compound; space group; case; functional; result
4H-SiC; #186; Si-Ti pair (SiC–TiSi); DFT (r2SCAN); "lowest obtained energy ΔE_min at 3.15 Å defect spacing and charge 0, measured from the closest-pair configuration -0.16 eV; lowest obtained energy ΔE_min at 3.61 Å defect spacing and charge 0, measured from the closest-pair configuration 0.27 eV; lowest obtained energy ΔE_min at 4.4 Å defect spacing and charge 0, measured from the closest-pair configuration 0.37 eV"
monoclinic HfO2; #14; C-Zr pair (CO–ZrHf); DFT (r2SCAN); "lowest obtained energy ΔE_min at 4.6 Å defect spacing and charge -2, measured from the closest-pair configuration 0.10 eV; lowest obtained energy ΔE_min at 4.92 Å defect spacing and charge -2, measured from the closest-pair configuration 0.08 eV"
wurtzite ZnO; #186; Cl-F pair (ClO–FO); DFT (r2SCAN); lowest obtained energy ΔE_min at 4.56 Å defect spacing and charge +2, measured from the closest-pair configuration -0.13 eV
wurtzite GaN; -; Mg-O pair (MgGa–ON); DFT (r2SCAN); "lowest obtained energy ΔE_min at 3.23 Å defect spacing and charge 0, measured from the closest-pair configuration 0.53 eV; lowest obtained energy ΔE_min at 3.73 Å defect spacing and charge 0, measured from the closest-pair configuration 0.58 eV; lowest obtained energy ΔE_min at 3.74 Å defect spacing and charge 0, measured from the closest-pair configuration 0.58 eV; lowest obtained energy ΔE_min at 4.54 Å defect spacing and charge 0, measured from the closest-pair configuration 0.59 eV"
baddeleyite (ZrO2); -; Mg-Ti pair (MgZr–TiZr); DFT (r2SCAN); lowest obtained energy ΔE_min at 4.56 Å defect spacing and charge -2, measured from the closest-pair configuration 0.17 eV
beta-Ga2O3; C2/m; Al on Ga's site next to Cl on O's site; DFT (r2SCAN); "lowest obtained energy ΔE_min at 3.53 Å defect spacing and charge +1, measured from the closest-pair configuration -0.02 eV; lowest obtained energy ΔE_min at 3.65 Å defect spacing and charge +1, measured from the closest-pair configuration -0.04 eV; lowest obtained energy ΔE_min at 4.4 Å defect spacing and charge +1, measured from the closest-pair configuration -0.10 eV"